DFT results

According to DFT (PBEsol), the SrIn$_5$ (10$\bar{1}$0) surface (P6/mmm) (thickness t = 4.5 Å) (remark: doubtful) has a work function of 4.09 eV.